DFT results

Formula & Symmetry & Case & Method & Remark & Result \\
\hline
2H-tungsten disulfide & - & Mo–vacancy complex (Mo_W–v_S), 2H polytype, at the measured lattice, charge 0 & DFT (r2SCAN) & such values missed their lab check, which had only other elements & S 2p binding-energy shift from the defect-free crystal in the initial-state approximation (average of 2 atoms 3.9 Å from the defect center) 0.02 eV; S 2p binding-energy shift from the defect-free crystal in the initial-state approximation (average of 2 atoms 4.0 Å from the defect center) 0.08 eV; W 4f binding-energy shift from the defect-free crystal in the initial-state approximation (average of 2 atoms 4.1 Å from the defect center) -0.01 eV; S 2p binding-energy shift from the defect-free crystal in the initial-state approximation (average of 2 atoms 4.6 Å from the defect center) 0.09 eV \\
2H-MoS2 & P63/mmc & Cl on S's site next to Ti on Mo's site, 2H polytype, at the measured lattice, charge -1 & DFT (r2SCAN) & such values missed their lab check, which had only other elements & mean S 2p BE shift vs. defect-free bulk in the initial-state approximation (2 atoms 2.5 Å from the defect centre, lower-valued of 2 groups at this distance) -0.93 eV; initial-state S 2p core-level shift (CLS, binding-energy scale) from pristine bulk for one atom in the shell 2.5 Å from the defect center, higher in value of the shell's 2 site classes -0.86 eV; Mo 3d binding-energy shift from the defect-free crystal in the initial-state approximation (average of 2 atoms 2.6 Å from the defect center) -0.35 eV; mean S 2p BE shift vs. defect-free bulk in the initial-state approximation (2 atoms 3.4 Å from the defect centre, lower-valued of 2 groups at this distance) -0.92 eV; sulfur 2p initial-state chemical shift in binding energy, referenced to the perfect lattice and averaged over the 2 atoms in the higher-valued of 2 distinct sets lying 3.4 Å from the centre of the defect -0.34 eV; Mo 3d binding-energy shift from the defect-free crystal in the initial-state approximation (average of 2 atoms 3.4 Å from the defect center) -0.54 eV \\